Calculated properties

Task: estimate the transition-state theory on optB88-vdW//r2SCAN+rVV10 (no better than guessing on published processes) result for the initial uptake of tricarbonyl(trimethylenemethane)ruthenium after the inhibitor acetic acid (100 Pa; a layer with a one-molecule gap in each cell wherever it stays) on bare molybdenum(110) versus amorphous SiO2, OH coverage 4.1 nm⁻² (precursor pressure of 10 Pa) (remark: r2SCAN+rVV10 missed its lab check on sticking probabilities; first steps on ideal surfaces, not a film's selectivity; one patch of a glass that a learned potential made; the reference surface relaxed to a lower form; the slab has a lower form; this approach missed its lab check on selectivity).
Answer: log10(R_Mo(110)/R_SiO2) for uptake at 150 °C 4.2

Q: What does optB88-vdW on rev-vdW-DF2 geometries give for an ordered monolayer of the carboxylic acid C13H26O2 (R-COOH → RCOO* + H*, R = dodecyl, H* on a surface anion) on bare monoclinic HfO2(-111) (2.29 molecules per nm², 1 per cell) (remark: this kind of calculation missed its lab check; such changes were mostly too negative)?
A: The ΔΦ (vacuum level shift, no band bending) is -1.47 eV.

Task: estimate the transition-state theory on ωB97M-V//r2SCAN+rVV10 result for (cyclopentadienyl)tris(dimethylamido)hafnium adsorbed on a full inhibitor layer of trimethoxy(propyl)silane (bound by Si(nPr)(OMe)3 + H* → SiC5H13O2* + CH4O; 2.8 per nm²) on amorphous SiO2 with 4.1×10¹⁴ OH/cm² (1.45 nm² supercell, gas pressure 10 Pa) (remark: not checked against measurements; one patch of a glass that a learned potential made; the slab has a lower form; with estimated vibrations).
Answer: log10 of the equilibrium fractional coverage of the molecular (non-dissociated) precursor state at 250 °C, ignoring its reactions -8.4

Task: estimate the one-shot HSE06 on r2SCAN+rVV10 orbitals and geometries result for an isolated slab with 3 metal-atom layers built from bulk ferroelectric Pca21 ZrO2 in the (010) orientation (bulk polarization along c, pristine surfaces) (remark: this method missed its lab check; it may have no barrier to the lower form; only metastable; the k-mesh can miss a band edge).
Answer: E_vac − E_VBM(bulk) on the side with the higher vacuum level 8.54 eV and bulk-referenced ionization potential on the side with the lower vacuum level 8.22 eV

Task: estimate the rev-vdW-DF2 result for the AlHI/Cu(111) adsorption system (remark: an adsorbate has partly split).
Answer: smallest bond length between Al of the adsorbate and Cu of the surface 2.42 Å, smallest bond length between I of the adsorbate and Cu of the surface 2.74 Å, d_Al–H of the adsorbed species 1.59 Å and d_Al–I of the adsorbed species 3.17 Å

Q: What does transition-state theory on r2SCAN+rVV10 give for (cyclopentadienyl)tris(dimethylamido)hafnium adsorbed on a full inhibitor layer of diethyl sulfide (bound by Et2S → C2H5S* + C2H5*; 2.7 per nm²), less one molecule per cell, on bare W(110) surface (surface cell area 1.48 nm²) (remark: not checked against measurements; the inhibitors move aside, over an unknown barrier; with estimated vibrations)?
A: The molecular desorption activation energy from the local Arrhenius slope at 250 °C is 1.17 eV, the log10 of the prefactor of molecular desorption in s⁻¹ at 250 °C is 24.0, the base-10 logarithm of the rate constant for desorption of the intact molecule in s⁻¹ at 150 °C is 10.0 and the base-10 logarithm of the rate constant for desorption of the intact molecule in s⁻¹ at 250 °C is 12.7.

Q: What does HSE06 on r2SCAN geometries give for an O atom (bonded to 2 In and 1 Zn; 2.55 Å from the defect) at an O vacancy holding one H (charge -1; as H on metal; the missing O was bonded to 2 In, 1 Ga and 1 Zn; nearest metals Zn at 1.7 Å, Ga at 1.7 Å, In at 2.0 Å, In at 2.3 Å and Zn at 3.2 Å) in a-InGaZnO4 (cooling rate 3 K/ps) (remark: such values missed their lab check; a learned potential made the glass; it may ionize in a larger cell; metals trap two of the electrons, and in HSE06 such forms are almost never as stable as charge +1)?
A: The ¹⁷O quadrupolar coupling constant C_Q is 5.33 MHz.

Task: estimate the r2SCAN result for an O atom (bonded to 1 In and 3 Zn; 3.64 Å from the defect) at interstitial H (charge +1; as a hydroxyl; nearest metals Zn at 2.6 Å, In at 2.7 Å, Zn at 2.8 Å, In at 2.9 Å and In at 3.2 Å) in a-InZnO (In:Zn = 5:1) (remark: such values missed their lab check; a learned potential made the glass).
Answer: ¹⁷O quadrupolar coupling constant C_Q -2.69 MHz and asymmetry parameter η of the electric field gradient tensor 0.58

Q: What does r2SCAN on r2SCAN+rVV10 geometries give for a C atom (bonded to 3 H and Si; one of 4 alike) of intact adsorbed SiMe3(NHSiMe3) on pristine Mo(110) (surface coverage 0.89 nm⁻²) (remark: the hole is probably overscreened in this small cell; a charge-transfer final state, so the main line may lie higher)?
A: The C Bader charge (core-hole state, incl. hole charge) is -1.41 e and the adsorbate Bader electron gain in the core-hole state (overstates charge transfer) is 0.50.

Q: What does B2GP-PLYP-D3(BJ)//ωB97X-D3(BJ) give for the gas-phase ion-pair formation e⁻ + MoOCl(NH2) → MoOCl⁺ + NH2⁻ + e⁻ (remark: not checked against measurements; a ground state's spin is unsure)?
A: The thermochemical threshold at 0 K is 11.31 eV.

Q: What does RPBE give for a Ga–vacancy defect pair (Ga(Rh)–V(Rh)) in metallic rhodium (Rh) (lowest-energy structure on the migration pathway) (remark: the same calculation in PBEsol missed its lab check)?
A: The lowest eigenvalue of the elastic dipole tensor (positive for lattice expansion) is -6.5 eV, the intermediate eigenvalue of the elastic dipole tensor (positive for lattice expansion) is -6.3 eV and the highest principal component of the elastic dipole tensor, P_max (positive for expansion of the host) is -6.1 eV.

Task: estimate the RPA+rSE@PBEsol//r2SCAN+rVV10 result for H2S/Si(100)-p(2×2), clean surface with buckled dimers (non-dissociative adsorption, θ = 0.85 nm⁻²) (remark: the same calculation in CCSD(T)-corrected RPA+rSE missed its lab check; at best metastable, as a reacted form is lower in r2SCAN+rVV10).
Answer: adsorbate binding energy Eb (more negative = stronger binding) -0.86 eV